Simulation summary

full-Heusler Co2VSi; r²SCAN with the RPA's correction; average E_f of a set of vacancies after RPA correction: 0.50 eV
NiIr2 (I4/mmm); r²SCAN with the RPA's correction; average E_f of a set of vacancies after RPA correction: 1.91 eV
CrB-type CaSi; r²SCAN with the RPA's correction; average E_f of a set of vacancies after RPA correction: 1.37 eV
CsCl-type YMg; r²SCAN with the RPA's correction; average E_f of a set of vacancies after RPA correction: 1.80 eV
D022 Pd3Tl; r²SCAN with the RPA's correction; average E_f of a set of vacancies after RPA correction: 1.31 eV
PdCu7 (Fm-3m); r²SCAN with the RPA's correction; average E_f of a set of vacancies after RPA correction: 1.30 eV
ThSi2-type YSi2 (I41/amd); r²SCAN with the RPA's correction; average E_f of a set of vacancies after RPA correction: -0.01 eV
B20 CoSi (P213); r²SCAN with the RPA's correction; average E_f of a set of vacancies after RPA correction: 1.07 eV